Calculated properties

compound; system; method; remark; forward reaction barrier from the adsorbed state [eV]; ΔETS with reactants at infinite separation as reference [eV]
clean Si(001)-(2×1); "reaction BH3(g) → BH2* + H* (dissociative adsorption; BH2 goes to the Ge atom and H to the Si atom) at the two atoms of one dimer (bare Si and bare Ge), lateral cell area of 2.36 nm²"; rev-vdW-DF2//r2SCAN+rVV10; r2SCAN+rVV10 missed its lab check on barriers; 0.11; -1.47